PBEsol+D3(BJ) gives PF3 (Ama2) (under 1 GPa pressure) (remark: without LO-TO splitting) a highest optical phonon frequency at Γ of 792 cm-1.

PET-MAD-S 1.6 (machine-learned potential) predicts that YLi3As2 (P-3m1) (remark: without LO-TO splitting) has a highest optical phonon frequency at Γ of 434 cm-1.